First-principles data

The point defect Al_Hf in Hf2ON2 (space group I4/mmm) (in the growth that favours it most) was studied in r2SCAN with HSE06 band edges (remark: further charges may be stable), where its E_f(q = 0, EF = E_VBM) equals 3.73 eV and its E_f(q = -1, EF = E_VBM) equals 4.10 eV.

The point defect V_O^{0} in c-zirconium oxide (O-rich) was studied in r²SCAN, where its defect formation energy (no ionic relaxation) equals 6.36 eV and its net moment change equals 0.0 Bohr magnetons.

A (101) slab of Pd8In2Se (space group P4/mmm) (terminated by half a layer of Pd over Pd and Pd) was studied in r²SCAN, where its isotropic part of the surface stress tensor (positive for tension) equals 1.0 N/m.

The point defect K_Ba in BaSr2O3 (space group Immm) was studied in r2SCAN with HSE06 band edges (remark: further charges may be stable), where its zero-phonon line energy E_ZPL for capture of an electron by the defect with charge 0 equals 3.30 eV, its E_rel (e⁻ capture at q = 0) equals 0.72 eV, its average phonon energy for electron capture in charge state 0 equals 39 meV, its HR factor S, lower limit (e⁻ capture, charge state 0) equals 18.3, its classical NMP barrier (e⁻ capture, initial charge state 0) equals 2.34 eV and its PL peak position for radiative electron capture by the 0 charge state equals 2.59 eV.

The point defect H_i in Te2O3F2 (space group P-1) was studied in HSE06, where its (+1/−1) thermodynamic transition level above the valence band edge equals 3.67 eV and its (+1/−1) thermodynamic transition level below the conduction band edge equals 0.98 eV.

A random solid solution of Cu2Hg0.25Mn0.75SnS4 (space group I-42m) was studied in r²SCAN, where its average Hg–S nearest-neighbor distance equals 2.55 Å and its average Mn–S nearest-neighbor distance equals 2.42 Å.

Within r2SCAN+rVV10 with HSE06 band edges, the point defect Cd_Se in CdSe (cadmium(II) selenide) (space group P63mc) (site 2b at 1/3 2/3 0.44, in the growth that favours it most) (remark: further charges may be stable) is found to have an E_f(q = +2, EF = E_VBM) of -0.23 eV, an E_f(q = 0, EF = E_VBM) of 2.29 eV and an E_f(q = -1, EF = E_VBM) of 4.38 eV.

Within r2SCAN+rVV10, the (010) surface of Sn(SCN)F (space group Pnma) (ending in Sn(SCN)F over Sn(SCN)F) is found to have a specific surface energy of 0.22 J/m^2.

The point defect La_Nd in Nd(IO3)3 (neodymium(III) iodate) (space group P21/c) (in equilibrium with the phases into which the crystal would decompose) was studied in r2SCAN with HSE06 band edges (remark: further charges may be stable), where its defect formation energy at mid-gap equals -0.01 eV.

A (021) slab of Ca2PN3 (space group Cmce) (terminated by Ca over N, Ca (out of CaN), N (out of CaN), P, N and Ca, from the bulk band edges) was studied in HSE06, where its ionization potential equals 3.05 eV.

Within r2SCAN+U+rVV10, MnGeCl4 (space group C2/m) is found to have an E_exf per unit area of 12.1 meV/Å², an exfoliation energy of 50 meV per atom, an ionization potential (IP) of the isolated layer of 7.03 eV and a χ (monolayer) of 3.51 eV.

The point defect O_i in BaHf(BO3)2 (space group R-3c) (in the growth that favours it most) was studied in r2SCAN with HSE06 band edges (remark: further charges may be stable), where its defect formation energy at mid-gap equals 0.53 eV.